Compound	Symmetry	Case	Theory	Remark	Result
Ge3Si7C2	P3m1	neutral O interstitial, 36-atom cell	TM	doubtful: the cells may differ in a second way, such as a distortion that only some of them made, so their differences needn't come from the stated change	density of states within about 0.4 eV of the Fermi energy 0.104 states/eV per atom
Pd6Au5In intermetallic	#71	-	GGA-PBEsol	-	density of states within about 0.4 eV of the Fermi energy 0.570 states/eV per atom; isotropic shear modulus μ (Hill approximation) 43.05 GPa; Young's modulus (Voigt–Reuss–Hill average) 119.6 GPa; Poisson's ratio (Hill) 0.389; vL (polycrystal) 3.965 km/s; shear sound speed (polycrystalline) 1.688 km/s
ScPt2Zn3 intermetallic	#191	-	LDA	-	density of states within about 0.4 eV of the Fermi energy 0.492 states/eV per atom
Ni3GeSi2	#11	neutral Ge vacancy defect, 24-atom host supercell	r²SCAN	-	density of states within about 0.4 eV of the Fermi energy 0.259 states/eV per atom
CaCu5-type SrPt5	-	Ni-on-Pt substitution (6-fold site), site fraction 1/30	HSE06	-	density of states within about 0.4 eV of the Fermi energy 0.519 states/eV per atom
Zr3Ta3Al2C4 (zirconium tantalum aluminum carbide)	#156	neutral Zr vacancy defect (site 1 of 3), 36-atom host supercell	r2SCAN+SOC	-	density of states within about 0.4 eV of the Fermi energy 0.306 states/eV per atom
TaPd6Al intermetallic	#123	neutral interstitial O, 32-atom host supercell	r²SCAN	-	density of states within about 0.4 eV of the Fermi energy 0.272 states/eV per atom
AlInB4SbAs5	#8	-	BEEF-vdW	doubtful	density of states within about 0.4 eV of the Fermi energy 0.174 states/eV per atom
Au5Cu3 intermetallic	#65	-	r²SCAN	-	density of states within about 0.4 eV of the Fermi energy 0.284 states/eV per atom
Mg5Zn intermetallic	#123	neutral interstitial O, 54-atom host supercell	HSE12s	-	density of states within about 0.4 eV of the Fermi energy 0.344 states/eV per atom
NiAs-type AlP	#194	Ge-on-Al substitution, site fraction 1/36	r²SCAN	doubtful	density of states within about 0.4 eV of the Fermi energy 0.173 states/eV per atom
MnFe5Ni4 intermetallic	#47	-	GGA-PBEsol	doubtful	density of states within about 0.4 eV of the Fermi energy 0.944 states/eV per atom; electron spin polarization in an energy window around EF -12.56 %; isotropic shear modulus μ (Hill approximation) 114.5 GPa; Young's modulus (Voigt–Reuss–Hill average) 289.9 GPa; highest spin magnetic moment among all atomic sites 2.534 μB; Poisson's ratio (Hill) 0.266
alpha-FeMoO4	-	Bi-on-Fe substitution (site 1 of 2), site fraction 1/4	r²SCAN	doubtful: the average over energy may be far from the value at the Fermi level itself, and can even change the other way	density of states within about 0.4 eV of the Fermi energy 0.290 states/eV per atom; electron spin polarization in an energy window around EF -81.98 %
BaSbAs2	#12	neutral Ba vacancy defect, 32-atom host supercell	r²SCAN	-	density of states within about 0.4 eV of the Fermi energy 0.298 states/eV per atom
InGaNAs	Cm	neutral O interstitial, 32-atom cell	r2SCAN+D4	-	density of states within about 0.4 eV of the Fermi energy 0.096 states/eV per atom
Sr2Ga3	Cmcm	-	HSE06	-	density of states within about 0.4 eV of the Fermi energy 0.451 states/eV per atom
Pt2Pd9Ag intermetallic	#123	neutral Pt vacancy defect, 24-atom host supercell	HSE06	-	density of states within about 0.4 eV of the Fermi energy 1.061 states/eV per atom
WPd12 intermetallic	#204	Zn-on-Pd substitution, site fraction 1/24	SOGGA	-	density of states within about 0.4 eV of the Fermi energy 1.006 states/eV per atom
Y5CS5	#12	-	HISS	-	density of states within about 0.4 eV of the Fermi energy 0.176 states/eV per atom
HfNb3Mo2N6 (hafnium niobium molybdenum nitride)	#156	O-on-N substitution (site 5 of 6), x_O = 4.17%	GGA-PBEsol	-	density of states within about 0.4 eV of the Fermi energy 0.421 states/eV per atom
VNi3Se4 (vanadium nickel selenide)	#215	Pt-on-Ni substitution, site fraction 1/12	optB88-vdW	-	density of states within about 0.4 eV of the Fermi energy 0.859 states/eV per atom
ordered Sn0.4Ge0.6	#12	-	GGA-PBEsol	-	density of states within about 0.4 eV of the Fermi energy 0.125 states/eV per atom
ordered BaIn2.5AlGa0.5	#115	-	GGA-PBEsol	-	density of states within about 0.4 eV of the Fermi energy 0.290 states/eV per atom; energy relative to the composition-weighted average of Ba2In5Al3 and Ba2In5Ga3 in their P-4m2 forms -1.930 meV per atom
NpIrSn intermetallic	#189	Ga-on-Sn substitution, x_Ga = 16.7%	LDA	-	density of states within about 0.4 eV of the Fermi energy 2.150 states/eV per atom; electron spin polarization in an energy window around EF 79.97 %; net spin magnetic moment per cell 19.28 μB; highest spin magnetic moment among all atomic sites 3.077 μB
Pd5Si (palladium silicide)	#63	neutral Pd vacancy defect (next to 11 Pd and 1 Si), 36-atom host supercell	r2SCAN+D3(BJ)	-	density of states within about 0.4 eV of the Fermi energy 0.660 states/eV per atom
Mg12B23C	R32	far pair	GGA-PBEsol	-	density of states within about 0.4 eV of the Fermi energy 0.217 states/eV per atom; pair interaction energy E_int (negative values indicate attraction) -0.004 eV
rock-salt ZrN	Fm-3m	Fe substituting for Zr, 1 in 16	r²SCAN	-	density of states within about 0.4 eV of the Fermi energy 0.334 states/eV per atom; electron spin polarization in an energy window around EF -4.27 %; net spin magnetic moment per cell 3.644 μB; highest spin magnetic moment among all atomic sites 3.369 μB
Ni3CuAl4 intermetallic	#229	neutral Al vacancy defect, 32-atom host supercell	r²SCAN	-	density of states within about 0.4 eV of the Fermi energy 0.374 states/eV per atom
Y2NiN2 (yttrium nickel nitride)	#139	-	GGA-PBEsol	-	density of states within about 0.4 eV of the Fermi energy 0.327 states/eV per atom
WPd3 intermetallic	#139	-	revTPSS	-	density of states within about 0.4 eV of the Fermi energy 0.642 states/eV per atom
Y2AgGa9 intermetallic	#123	neutral Ga vacancy defect (site 2 of 4), 24-atom host supercell	GGA-PBEsol	-	density of states within about 0.4 eV of the Fermi energy 0.372 states/eV per atom
Sr2IrAuC	P4/mmm	-	GGA-PBEsol	-	density of states within about 0.4 eV of the Fermi energy 0.355 states/eV per atom